Simulation summary

compound; case; functional; remark; ¹⁷O QCC (C_Q) [MHz]
amorphous InGaZnO4 with a low mass density of 5.24 g cm⁻³; O atom (bonded to 1 In, 1 Ga and 1 Zn at 1.82 to 2.14 Å), quenched structure 6, no defects; r²SCAN with semicore states; "such values missed their lab check; a learned potential made the glass"; 5.28